{"formula": "Ni8Co2Rh", "sg": "C2/m", "case": "-0.8% (010) biaxial strain", "xc": "PBEsol", "net magnetization [Bohr magnetons per atom]": 0.84}
{"formula": "MnZrO4", "sg": "P21/c", "case": "at 6 GPa", "xc": "HSE06", "net magnetization [Bohr magnetons per atom]": 0.00}
{"formula": "NiFe3Ta2", "sg": "R-3m", "case": "moments aligned in the same direction", "xc": "LDA", "net magnetization [Bohr magnetons per atom]": 0.47}
{"formula": "CrYO3", "sg": "Pnma", "case": "-0.8% strain applied along the [100] axis", "xc": "vdW-DF", "remark": "not the ground state", "net magnetization [Bohr magnetons per atom]": 0.60}